Task: estimate the B2GP-PLYP-D3(BJ)//ωB97X-D3(BJ) result for the electron-induced dipolar dissociation of gaseous GaHCl into Cl⁻ and GaH⁺ (remark: not checked against measurements).
Answer: 0 K thermochemical threshold energy 7.78 eV

Q: What does CCSD(T)//ωB97X-D3(BJ) give for the electron-induced dipolar dissociation of gaseous MoFCl2 into F⁻ and MoCl2⁺ (remark: not checked against measurements)?
A: The 0 K thermochemical threshold energy is 10.49 eV.